trigonal Si3C (P3m1), at 20 GPa
functional: DFT (r2SCAN)
remark: doubtful: the cell's symmetry or starting geometry may have kept it from a lower structure
(ρλ)_ab: 7.572 10⁻¹⁶ Ω m²
c-axis resistivity–mean free path product: 9.462 10⁻¹⁶ Ω m²

Ba5Mg (P4/mmm)
functional: DFT (PBEsol)
(ρλ)_ab: 20.49 10⁻¹⁶ Ω m²
c-axis resistivity–mean free path product: 41.27 10⁻¹⁶ Ω m²
Poisson's ratio (Hill): 0.225
longitudinal wave velocity of the polycrystalline aggregate: 2.188 km/s
S-wave velocity of the polycrystalline material: 1.303 km/s
Debye temperature (elastic): 115.0 K